underdense amorphous InGaZnO₄ of density 4.75 g/cm³, O atom (bonded to 2 In and 2 Zn; 2.76 Å from the defect) at an O vacancy (charge 0; the missing O was bonded to 3 In; nearest metals In at 1.7 Å, In at 1.9 Å, In at 2.0 Å, Zn at 3.1 Å and Zn at 3.4 Å) by LAK on r²SCAN geometries (remark: such values missed their lab check; a learned potential made the glass) => quadrupole coupling C_Q of ¹⁷O -1.70 MHz